{"formula": "4H-SiC", "case": "S-on-C substitution (S_C), 4H host, defect with net charge +2 on the hexagonal carbon lattice site", "xc": "PBEsol (partly with r2SCAN force constants) + T-matrix", "remark": "not checked against measurements; the defect's scattering is probably a little low; a charged defect's resonance can depend on the cell's size", "lowest phonon scattering resonance frequency (sharp or broad) from phase-shift analysis [THz]": 7.3}
{"formula": "α-Al2O3", "sg": "R-3c, no. 167", "case": "In-on-Al substitution (In_Al), electrically neutral", "xc": "r2SCAN + T-matrix", "remark": "not checked against measurements", "lowest phonon scattering resonance frequency (sharp or broad) from phase-shift analysis [THz]": 4.2}
{"formula": "periclase (MgO)", "case": "Zn interstitial (Zn_i), electrically neutral", "xc": "HSE06 (partly with r2SCAN force constants) + T-matrix", "remark": "not checked against measurements", "lowest phonon scattering resonance frequency (sharp or broad) from phase-shift analysis [THz]": 3.0}